First-principles data

compound; case; theory; remark; core-level Ir 4f7/2 binding energy (from the Fermi level, calibrated to one measured line) [eV]; core-level Ir 4f7/2 binding-energy shift (relative to the substrate's own line) [eV]; initial-state part of the Ir 4f7/2 shift (relative to the substrate's own line) [eV]; final-state (screening) part of the Ir 4f7/2 shift (relative to the substrate's own line) [eV]
Ir(111), with a quarter layer of O in fcc hollows (2×2); "surface Ir atom (bonded to 9 Ir, and to Si of the adsorbate; 1.2 Å below the adsorbate-free surface's top heavy atom) beside reacted SiBr4 (split into Br2Si (on Ir and O) and 2 × Br (on Ir)), coverage 0.98 per nm²"; r2SCAN ΔSCF on r2SCAN+rVV10 geometries; "its lab check passed, but had no case like this; other products may be lower"; 60.53; -0.28; -0.47; 0.19